Simulation summary

HSE06 + transition-state theory with r2SCAN prefactors predicts that a-In-Ti-O (In:Ti = 5:1) containing an H_i defect (155-atom supercell, sample 6) (remark: a learned potential made the glass; the activation energy is too high, to judge by measurements on In-Ga-Zn oxides) has an activation energy of the defect's diffusivity (charge +1, 100 to 400 °C) of 1.33 eV and a log10 of the diffusivity's Arrhenius prefactor in cm²/s (charge +1, 100 to 400 °C) of -0.8.

HSE06 (relaxed in HSE06) + transition-state theory with r2SCAN prefactors predicts that interstitial H in amorphous Sn-Zn oxide (Sn:Zn = 1:2) (154-atom sample no. 3) (remark: a learned potential made the glass; the activation energy is too high, to judge by measurements on In-Ga-Zn oxides) has an activation energy of the defect's diffusivity (charge +1, 100 to 400 °C) of 1.17 eV and a log10 of the diffusivity's Arrhenius prefactor in cm²/s (charge +1, 100 to 400 °C) of -1.5.

HSE06 + transition-state theory with r2SCAN prefactors predicts that interstitial H in amorphous In-Ga-Zn-O with an In:Ga:Zn atomic ratio of 1:2:1 (171-atom supercell, sample 8) (remark: a learned potential made the glass; the activation energy is too high, to judge by measurements) has an activation energy of the defect's diffusivity (charge +1, 100 to 400 °C) of 1.44 eV and a log10 of the diffusivity's Arrhenius prefactor in cm²/s (charge +1, 100 to 400 °C) of -1.2.